Computed values

SnGe₃S₂Se₂ (space group #160) (under 6 GPa pressure) was studied in r²SCAN (remark: without LO-TO splitting), where its highest-frequency Γ mode without LO–TO splitting equals 273 1/cm.